With r²SCAN, we obtain for lanthanum palladium germanide (LaPd2Ge2) (I4/mmm) a compression modulus of 114 GPa.

With r²SCAN, we obtain for LaPt4Au (F-43m) a compression modulus of 176 GPa.

With r2SCAN+rVV10, we obtain for barium manganese antimonide (BaMn2Sb2) (I4/mmm) a compression modulus of 42 GPa.

With r²SCAN, we obtain for AsMn2PSr (I4mm) a compression modulus of 53 GPa.

Calculations on intermetallic Ba2PdSn3 (Fmmm) with r²SCAN yield a compression modulus of 43 GPa.

Calculations on lithium magnesium bromide (Li2MgBr4) (Cmmm) with r²SCAN yield a compression modulus of 22 GPa.

Calculations on titanium copper nitride (Ti3Cu3N) (Fd-3m) with r²SCAN yield a compression modulus of 178 GPa.

Calculations on intermetallic Sc3NiIr2Al3 (P-62m) with r²SCAN yield a compression modulus of 138 GPa.

With r²SCAN, we obtain for BiCu2O2(PO4) (Pnma) a compression modulus of 109 GPa.

Calculations on intermetallic YIrGa3 (Pm-3m) with r²SCAN yield a compression modulus of 128 GPa.

With r²SCAN, we obtain for Sr3ScZn4 (P4/mmm) a compression modulus of 36 GPa.

Calculations on Ag4TeO5 (C2/c) with r²SCAN yield a compression modulus of 66 GPa.